compound & symmetry & method & result \\
\hline
triclinic CdFeCl$_{14}$ & #1 & r²SCAN+rVV10 & Bader volume averaged over Cd sites 18.0 Å^3; Bader volume averaged over Fe sites 11.1 Å^3; Bader volume averaged over Cl sites 29.2 Å^3 \\
L12 LuPt$_3$ & - & r²SCAN & Bader volume averaged over Lu sites 11.8 Å^3; Bader volume averaged over Pt sites 18.2 Å^3 \\
orthorhombic Li$_5$PuSe$_4$ & #71 & r²SCAN & Bader volume averaged over Li sites 4.0 Å^3; Bader volume averaged over Pu sites 21.1 Å^3; Bader volume averaged over Se sites 44.1 Å^3 \\
orthorhombic Fe$_2$Co$_5$Ge & #55 & r²SCAN & Bader volume averaged over Fe sites 10.6 Å^3; Bader volume averaged over Co sites 11.4 Å^3; Bader volume averaged over Ge sites 13.1 Å^3 \\